DFT results

formula & space group & case & method & strain normal to the (001) plane [%] \\
\hline
Al$_2$AgS$_4$ & P$\bar{4}$2m, No. 111 & +0.5% biaxial strain in the (001) plane & DFT-r2SCAN & -0.481 \\